First-principles data

a slab model of the orthorhombic Pca21 Hf0.5Zr0.5O2 (100) surface (free-standing, 12 cation layers) (P ∥ c, alternating Hf/Zr planes, unpassivated) was studied in one-shot HSE06 on r2SCAN+rVV10 orbitals and geometries (remark: not checked against measurements; the k-mesh can miss a band edge), where its ionization energy (IE) of the surface toward which the polarization points equals 7.89 eV, its VBM depth below the vacuum level of the negative polar face equals 8.35 eV, its P+ surface electron affinity equals 3.04 eV, its E_ea (negatively polarised face) equals 3.50 eV and its computed energy gap (counting any surface states) equals 4.85 eV. a free-standing (100) film of 8 cation layers cut from tetragonal (P42/nmc) HfO2 (indexed on a 3.6 × 3.6 × 5.2 Å cell, with 4 H2O taken up on each face per 37 Å² cell) was studied in r2SCAN+rVV10 (remark: the same calculation in HSE06 missed its lab check; it may have no barrier to the lower form; some molecules are loosely bound and turn easily; sensitive to the arrangement of H; only metastable; the k-mesh can miss a band edge), where its ionisation energy I from bulk E_v at the face with higher E_vac equals 7.36 eV and its IP (bulk VBM, lower-vacuum-level side) equals 6.77 eV. a free-standing (001)-cut slab of Pbca TiO2 (brookite) containing 4 layers of metal atoms (indexing cell: 9.2 × 5.4 × 5.1 Å, adsorbates: none) was studied in HSE06 on r2SCAN+rVV10 geometries (remark: this method missed its lab check; the k-mesh can miss a band edge), where its mean bulk-based ionization potential (IP) of the top and bottom surfaces equals 8.16 eV. Within HSE06 on r2SCAN+rVV10 geometries, a slab model of the orthorhombic Pca21 ZrO2 (001) surface (free-standing, 2 cation layers) (polar axis ∥ c, H2O adsorbed on both sides (2 per side per 27 Å² cell), the positive side losing 1 H⁺ per cell to the negative side) (remark: this method missed its lab check; sensitive to the arrangement of H; the k-mesh can miss a band edge) is found to have an ionisation energy from the bulk band edge (polarisation's positive face) of 6.98 eV and a depth of the bulk valence band maximum below the vacuum level of the negative polar face of 6.59 eV. Within r2SCAN+rVV10, a free-standing rutile (P42/mnm) SnO2(100) slab with 6 cation layers (2×1 cell, with 1 × (O replaced by 2 F) on each face per 30 Å² cell) (remark: the same calculation in HSE06 missed its lab check; the k-mesh can miss a band edge) is found to have a mean bulk-based ionization potential (IP) of the top and bottom surfaces of 9.10 eV. Within one-shot HSE06 on r2SCAN+rVV10 orbitals and geometries, a free-standing (0001) film of 8 cation layers cut from α (corundum, R-3c) Al2O3 (indexed on a 4.8 × 4.8 × 13.0 Å cell, with 2 H2O taken up on each face per 20 Å² cell) (remark: this method missed its lab check; some molecules are loosely bound and turn easily; sensitive to the arrangement of H; the k-mesh can miss a band edge) is found to have a mean bulk-based ionization potential (IP) of the top and bottom surfaces of 8.18 eV. Within r2SCAN+rVV10, a free-standing (0001) film of 4 cation layers cut from hexagonal (P-3m1) La2O3 (indexing cell: 3.9 × 3.9 × 6.1 Å, adsorbates: none) (remark: the same calculation in HSE06 missed its lab check; the k-mesh can miss a band edge) is found to have a mean bulk-based ionization potential (IP) of the top and bottom surfaces of 5.67 eV. Within r2SCAN+rVV10, a slab model of the orthorhombic Pca21 Hf0.5Zr0.5O2 (100) surface (free-standing, 6 cation layers) (polar axis c, Hf and Zr in alternate planes, 1×2 cell, bare, doped with 2 Gd for Hf and 1 O vacancy per 51 Å² cell, dopants in the middle layers) (remark: not checked against measurements; the doped film is only metastable; the k-mesh can miss a band edge; 4f levels left out) is found to have an ionisation energy (face with the higher vacuum level before doping) of 7.41 eV, an ionisation energy (face with the lower vacuum level before doping) of 7.65 eV, an electron affinity (face with the higher vacuum level before doping) of 3.39 eV, an electron affinity (face with the lower vacuum level before doping) of 3.63 eV and a computed energy gap (counting any surface states) of 4.02 eV. an unsupported (101) nanosheet comprising 6 cationic layers of t-HfO2 (P42/nmc) (indices based on a 3.6 × 3.6 × 5.2 Å unit cell, no adsorbates, 2 Dy_Hf + 1 V_O per 45 Å² cell, dopants at the slab center) was studied in one-shot HSE06 on r2SCAN+rVV10 orbitals and geometries (remark: not checked against measurements; the doped film is only metastable; the k-mesh can miss a band edge; 4f levels left out), where its ionization potential (IP) at the face with the higher vacuum level equals 7.90 eV, its ionisation energy on the lower-vacuum-level side equals 7.50 eV, its electron affinity referenced to the higher of the slab's two vacuum levels equals 2.35 eV, its electron affinity (E_vac − E_C), lower-E_vac surface equals 1.95 eV and its computed energy gap (counting any surface states) equals 5.55 eV. a free-standing wurtzite (P6_3mc) AlN(10-10) slab with 6 cation layers (relaxed in-plane lattice parameters, as-cut surface areas, clean surfaces) was studied in r2SCAN+rVV10 (remark: not checked against measurements; the k-mesh can miss a band edge), where its ionisation energy (mean of both faces) equals 5.82 eV, its EA (average of both surfaces) equals 2.62 eV and its computed energy gap (counting any surface states) equals 3.20 eV. an unsupported (110) nanosheet of 9 cation layers taken from cubic rock-salt ZnO (Fm-3m) (pristine surface) was studied in one-shot HSE06 on r2SCAN+rVV10 orbitals and geometries (remark: not checked against measurements; the k-mesh can miss a band edge), where its ionisation energy (mean of both faces) equals 6.24 eV, its EA (average of both surfaces) equals 4.50 eV and its computed energy gap (counting any surface states) equals 1.73 eV. Within one-shot HSE06 on r2SCAN+rVV10 orbitals and geometries, a free-standing (100) film of 6 cation layers cut from polar orthorhombic (Pca21) HfO2 (polar axis c, 1×2 cell, bare, doped with 2 La for Hf and 1 O vacancy per 51 Å² cell, dopants in the second cation layer) (remark: not checked against measurements; includes a move of the O vacancy to the surface; the k-mesh can miss a band edge) is found to have an IP (surface near the dopants) of 8.38 eV, an IE (face away from the dopants) of 8.45 eV, an electron affinity of the surface near the dopants of 3.01 eV, a χ (surface far from the dopants) of 3.08 eV and a computed energy gap (counting any surface states) of 5.37 eV. Within r2SCAN+rVV10, a free-standing β-Ga2O3 (100) slab (C2/m phase) with 6 cation layers (indexed on a 12.2 × 3.0 × 5.8 Å cell, 2×1 cell, with 2 × (O replaced by 2 F) on each face per 35 Å² cell) (remark: the same calculation in HSE06 missed its lab check; the k-mesh can miss a band edge) is found to have a mean bulk-based ionization potential (IP) of the top and bottom surfaces of 9.36 eV.